Calculated properties

compound; space group; case; method; remark; E_surf [J m⁻²]
(11-20) NbTi3C2N2 surface; #160; 4.6 Å thin film; DFT (PBEsol); -; 3.43
(11-20) NiPdCo4 surface; #156; 6.3 Å thin film; EAM (force field); -; 2.02
(001) Ni4ZrP2 surface; #136; 7.1 Å thin film; HSE06 hybrid DFT; doubtful: it includes the strain energy of another functional's geometry; 2.10
(101) ZnRh5Mo4 surface; #123; 10.8 Å thin film; HSE06 hybrid DFT; doubtful: it includes the strain energy of another functional's geometry; 2.80